Computed values

r²SCAN predicts that migration of the Ag interstitial in Nb (Im-3m, cubic) (remark: this method missed its lab check) has an energy of the highest saddle above the substitutional guest of 3.79 eV.